First-principles data

At the LAK level, Cr2P (I4_1/amd) (remark: doubtful: the average over energy may be far from the value at the Fermi level itself, and can even change the other way) shows an electronic density of states near the Fermi level (within about 0.2 eV) of 1.206 states/eV per atom.
At the HSE06@PBE level, anti-K2NiF4-type Ca4P2O (+3.38% shear strain between [001] and [110]) shows a computed E_gap of 2.16 eV.
At the GGA-PBE level, SrPbZr2O6 (I-42m) (+3% biaxial strain in the (001) plane) (remark: doubtful) shows a me* of 0.50 m₀.
At the GGA-PBEsol level, CrTiCN (R3m) (remark: not the ground state) shows a magnetic moment of 0.38 μ_B/atom.
At the r2SCAN meta-GGA level, YInAlGaO6 (R3) (+0.5% biaxial strain in the (0001) plane) shows a me* of 0.35 m₀.
At the GGA-PBEsol level, GeSiO4 (C2) (+0.75% uniaxial strain along [100]) (remark: doubtful) shows a hole effective mass (harmonic mean over directions) of 4.571 m₀.
At the PET-MAD-S 1.6 (machine-learned potential) level, KNa2SbCl6 (P4/m) (remark: without LO-TO splitting) shows a highest Γ-point phonon frequency of 356 cm-1.
According to AM05, C15 ZrV2 (Fd-3m) (+1.2% biaxial strain in the (001) plane) has an electronic density of states near the Fermi level (within about 0.2 eV) of 1.982 states/eV per atom, an energy difference ΔE with respect to the unstrained lattice of 1.591 meV/atom and a mean in-plane stress σ∥ (positive = tensile) of 1.110 GPa.
At the r2SCAN+rVV10 level, PbGeCTe (P3m1) shows an electronic density of states near the Fermi level (within about 0.2 eV) of 0.224 states/eV per atom and an average band velocity magnitude at EF of 13.06 10⁵ m/s.
At the GGA-PBE level, Ba2LaNbO6 (C2/m) (-3.6% biaxial strain in the (001) plane) (remark: doubtful) shows a me* of 0.80 m₀.
According to PBE+U, CsMn2P6O18 (P-1) has a ΔHf of -2.60 eV/atom.
According to mBJ, In2YAlN4 (P1) has a me* of 0.25 m₀.
According to GGA-PBEsol, FeSi (P63/mmc) (started as NiAs type) (remark: doubtful) has a magnetic moment of 0.16 μ_B/atom. In experiments on FeSi (phase not stated), the saturation moment per atom is 0.1 μB (5 K, disordered alloy, per Fe atom, magnetisation measurements).
According to DFT-LDA, a sheet of MgP2ZrS6 (on the lattice of MgP2TiS6) has a total density of states (TDOS) at EF of 0.557 states/eV per atom.
According to GGA-PBE, Sr2ZrHfO6 (P4/mmm) has a ρ_calc of 6.233 g/cm^3, an average nearest-neighbor distance ⟨dNN⟩ of 2.250 Å, a unit-cell parameter a of 4.161 Å, a length of lattice vector c of 8.323 Å and a ⟨d⟩ from the Hf site to its 6 NNs of 2.078 Å.
According to Stillinger-Weber (force field), CdZnS2 (R3m) has a configurational energy (P-4m2 ordering taken as zero) of 6.842 meV/atom.
At the GGA-PBE level, LiErSe2 (R-3m) (-1.2% biaxial strain in the (0001) plane) shows a unit-cell parameter a of 4.035 Å, a length of lattice vector c of 19.37 Å, a ρ_calc of 6.059 g/cm^3, an average nearest-neighbor distance ⟨dNN⟩ of 2.827 Å, a minimum first-shell distance around Er of 2.849 Å and a maximum distance from Er to its first-shell neighbors of 2.849 Å.
According to GGA-PBEsol, LiAg2H6 (P321) (-3% biaxial strain in the (10-10) plane) has an electronic density of states near the Fermi level (within about 0.2 eV) of 0.112 states/eV per atom, an energy difference ΔE with respect to the unstrained lattice of 4.790 meV/atom and a mean in-plane stress σ∥ (positive = tensile) of -2.714 GPa.
At the GGA-PBE level, Mn2SbBi (Amm2) shows a ΔHf of 0.18 eV/atom.
At the GGA-PBE level, trigonal Te shows a unit-cell parameter a of 4.505 Å, a length of lattice vector c of 5.958 Å, a ρ_calc of 6.071 g/cm^3 and an average nearest-neighbor distance ⟨dNN⟩ of 2.896 Å. In experiments on it, a = 4.457, c = 5.927 Å (A8, hexagonal, 298 K) and the density is 6.25 g/cm³ (hexagonal-rhombohedral).
At the GGA-PBEsol level, AlGaMgO4 (R3m) (+2.4% biaxial strain in the (11-20) plane) shows a hole effective mass (harmonic mean over directions) of 1.464 m₀, an energy difference ΔE with respect to the unstrained lattice of 8.349 meV/atom and a mean in-plane stress σ∥ (positive = tensile) of 5.550 GPa.
According to GGA-PBEsol, InGaAlAs3 (Cm) (-1% uniaxial strain along [001]) has a maximum distance from As to its first-shell neighbors of 2.634 Å and a ⟨ε⊥⟩ of 0.341 %.
According to GGA-PBEsol, LaLi2AlO4 (C2/m) (at 10 GPa) has a unit-cell parameter a of 11.45 Å, a b lattice parameter of 3.066 Å, a length of lattice vector c of 5.696 Å, a ρ_calc of 4.634 g/cm^3 and an average nearest-neighbor distance ⟨dNN⟩ of 1.893 Å.
At the GGA-PBE level, ScLuAl2O6 (P-3m1) (+1.5% shear strain between [0001] and [1-100]) shows an average nearest-neighbor distance ⟨dNN⟩ of 1.930 Å, a minimum first-shell distance around Sc of 2.138 Å and a maximum distance from Sc to its first-shell neighbors of 2.153 Å.